First-principles data

compound; case; functional; remark; Si(attacked)–C(leaving) distance [Å]; interatomic distance from the attacked Si center to the Br of the reacting molecule [Å]; distance d(Br–H) between the molecule's Br and the H being transferred [Å]; distance between the leaving-group carbon and the transferring hydrogen [Å]
a-SiC:H with 42 at.% H (modeled as Si₄₀C₄₄H₆₀); reaction Si-C + HBr → Si-Br + H-C of one molecule with one Si-C bond, one 1.88-Å bond chosen as typical, the Si under attack bonded to 4 C, the departing C to 2 H and 2 Si at 107°, 108° and 111° to that bond, in the reacted structure; r2SCAN+rVV10; the glass is a bond-switching model; 3.45; 2.27; 2.73; 1.08